Computed values

Mg3RhGa2 intermetallic (space group Immm, No. 71), +1% uniaxial strain along [100] / DFT-PBEsol / min. optical phonon freq. at Γ (imag. as negative) 76.78 cm-1
Cs2NaSbSe4 (space group I-42m) / vdW-DF3-opt1 (remark: without LO-TO splitting) / maximum zone-center phonon frequency (no LO-TO splitting) 237 cm-1
Zn2Hg4Se5Te (space group P3m1, No. 156), +3% biaxial strain in the (10-10) plane / SOGGA / energy relative to the unstrained structure 11.08 meV/atom / ⟨σ∥⟩ (tension positive) 2.255 GPa
LaSc3Se4O4 (space group C2, No. 5) / MACE-MPA-0 (machine-learned potential) / bulk modulus B 97 GPa
La4AuGa intermetallic (space group P4/mmm, No. 123) / DFT-PBEsol / formation enthalpy -0.42 eV per atom
IrZnGa intermetallic (space group P-62m, No. 189) / DFT (LDA) / density of states within about 0.2 eV of the Fermi energy 0.384 states/eV per atom
Co2NiSi3P6 (space group C2, No. 5), at 8 GPa / DFT-HSE06 (remark: doubtful: the cells may differ in a second way, such as a distortion that only some of them made, so their differences needn't come from the stated change; without LO-TO splitting) / maximum zone-center phonon frequency (no LO-TO splitting) 609 cm-1
TiPt2Ni (space group I4/mmm) / HISS / density of states within about 0.2 eV of the Fermi energy 0.314 states/eV per atom / average vF 5.806 10⁵ m/s
Ta2AlC MAX phase (space group P63/mmc, No. 194), -2.4% biaxial strain in the (10-10) plane / DFT-HSE06 / calculated bandgap energy 0.00 eV [expt.: unstrained Ta2AlC (211 MAX phase, P63/mmc): band gap 0 eV (a metal, no gap)]
Sr2FeO2F2 (space group I4/mmm, No. 139) / MS-B86bl / density of states within about 0.2 eV of the Fermi energy 0.098 states/eV per atom / near-EF spin polarization -39.43 % / maximum spin magnetic moment on a single atom 3.302 μ_B
NiIn2 intermetallic (space group Fm-3m, No. 225) / DFT-r2SCAN / electrical resistivity at 300 K 4.9 uOhm cm
calcium aluminum nitride (Ca3AlN3) (space group P4/mmm, No. 123), -1% uniaxial strain along [001] / DFT-r2SCAN / mean atomic volume 16.1 Å³/atom
HfTaNbAu intermetallic (space group F-43m, No. 216) / OFR2 / density of states within about 0.2 eV of the Fermi energy 0.859 states/eV per atom / average vF 3.301 10⁵ m/s
GeSnO4 (space group P2/c) / DFT-r2SCAN / calculated lowest direct bandgap 2.366 eV
SrZrPd2 intermetallic (space group P4/mmm, No. 123), -0.5% biaxial strain in the (001) plane / rMS-RPBEl / density of states within about 0.2 eV of the Fermi energy 0.639 states/eV per atom / average vF 4.167 10⁵ m/s / energy relative to the unstrained structure 0.617 meV/atom / ⟨σ∥⟩ (tension positive) -0.708 GPa
CdHgZn4S2Te4 (space group C222, No. 21) / Stillinger-Weber (force field) / mean atomic volume 26.9 Å³/atom
GaB2N2P (space group I-4m2, No. 119), +2.4% biaxial strain in the (001) plane / DFT-PBEsol / mean atomic volume 9.8 Å³/atom
strontium titanium tin oxide (Sr2TiSnO6) (space group C2/m, No. 12) / HSE06+BSE / Eb (lowest direct exciton) 0.687 eV / index of refraction n at a wavelength of 589 nm accounting for electron-hole attraction 2.257
bismuth aluminum oxide (BiAlO3) (space group P4mm, No. 99), at 5 GPa / DFT-HSE06 / mean atomic volume 10.7 Å³/atom
NaBaHgBi intermetallic (space group F-43m, No. 216) / DFT-PBEsol / formation enthalpy -0.64 eV per atom
HfCu intermetallic (space group Pmma, No. 51) / PET-OMAD-S (machine-learned potential) (remark: doubtful) / min. optical phonon freq. at Γ (imag. as negative) 19.78 cm-1
Hf3TiSe5Te3 (space group P3m1, No. 156), at 8 GPa / DFT (LDA) / density of states within about 0.4 eV of the Fermi energy 0.330 states/eV per atom
Zn3S2Se (space group P3m1, No. 156) / DFT (LDA) / mean atomic volume 19.4 Å³/atom
barium tungsten selenide (BaW2Se6) (space group C2/m, No. 12) / DFT-HSE06 (remark: without LO-TO splitting) / maximum zone-center phonon frequency (no LO-TO splitting) 293 cm-1
scandium gallium nitride (ScGaN2) (space group R-3m, No. 166) / WC / calculated bandgap energy 1.35 eV
tungsten zinc oxide (W2ZnO4) (space group Fd-3m, No. 227), -0.75% biaxial strain in the (111) plane / DFT-r2SCAN (remark: without LO-TO splitting) / maximum zone-center phonon frequency (no LO-TO splitting) 759 cm-1
Cd5Hg3S8 (space group P3m1), -1% biaxial strain in the (0001) plane / DFT-HSE06 (remark: without LO-TO splitting) / maximum zone-center phonon frequency (no LO-TO splitting) 298 cm-1
Ba4Mg2PtAuSn4 (space group Imm2, No. 44) / DFT-PBEsol / density of states within about 0.4 eV of the Fermi energy 0.762 states/eV per atom / VRH shear modulus G 13.99 GPa / Hill-averaged Young's modulus 37.21 GPa / VRH Poisson's ratio 0.330 / speed of sound (longitudinal, polycrystalline) 2.938 km s⁻¹ / aggregate shear-wave velocity VS 1.480 km s⁻¹
In2GaAsPSb (space group Cm, No. 8) / DFT-r2SCAN / formation enthalpy -0.32 eV per atom
magnesium silicide (Mg2Si) (space group P-62m, No. 189) / DFT-HSE06 / calculated bandgap energy 0.00 eV [expt.: Mg2Si (antifluorite, Fm-3m): band gap 0.78 eV (indirect, extrapolated to 0 K, electrical measurements)]
CaMnBr5Cl (space group P1, No. 1) / r2SCANh / calculated bandgap energy 1.13 eV
scandium aluminum nitride (Sc2AlN3) (space group Pmmm, No. 47) / DFT-HSE06 / mean atomic volume 10.4 Å³/atom